transition-state theory on HSE06-D3(BJ)//r2SCAN+rVV10 gives MoO2Cl2 adsorbed on a full inhibitor layer of butanethiol (bound by BuSH + OH* → C4H9S* + H2O; 3.8 per nm²), less one molecule per cell, on hydroxylated monoclinic HfO2(-111) surface with 2.3 terminal and 2.3 bridging OH groups per nm² (surface cell area 1.31 nm², p = 10 Pa) (remark: not checked against measurements; with estimated vibrations) a base-10 logarithm of the equilibrium fractional coverage of the intact adsorbate at 400 °C, without reactions of 0.0.